{"formula": "bare RuAl(110) surface", "case": "surface Ru atom (bonded to 6 Al and 4 Ru, and to N and O of the adsorbate; level with the adsorbate-free surface's top heavy atom) beside reacted NO (split into N (on Al and Ru) and O (on Al and Ru)), coverage 1.00 per nm²", "xc": "r2SCAN ΔSCF on r2SCAN+rVV10 geometries", "remark": "its lab check passed, but had no case like this; its calibration, in a metal, may not carry over; other products may be lower", "Ru 3d5/2 core-level binding energy relative to E_F (calibrated against one experimental peak) [eV]": 279.38}
{"formula": "H/Ru(0001) (1 ML, fcc hollow)", "case": "surface Ru atom (bonded to 2 H and 9 Ru, and to C of the adsorbate; 0.2 Å above the adsorbate-free surface's top heavy atom) beside reacted hexafluorobutadiene (turned into C4HF6 (with H from the slab, on Ru)), coverage 0.99 per nm²", "xc": "RPBE ΔSCF on r2SCAN+rVV10 geometries", "remark": "its lab check passed, but had no case like this; other products may be lower", "Ru 3d5/2 core-level binding energy relative to E_F (calibrated against one experimental peak) [eV]": 279.88, "Ru 3d5/2 chemical shift referenced to the substrate's own Ru 3d5/2 line [eV]": -0.12}